Computed values

BaMg2S3 (Immm)
functional: MS1
enthalpy of formation: -1.79 eV per atom

Li2LaGaO4 (I-42m)
functional: HSE06
theoretical bandgap energy: 6.02 eV

Al2AsInP2 (#119), biaxially strained by -3% in the (110) plane
functional: GW (G₀W₀@r2SCAN)
theoretical bandgap energy: 1.93 eV

Ba2CaO3 (Immm)
functional: DSH
theoretical direct band gap: 4.739 eV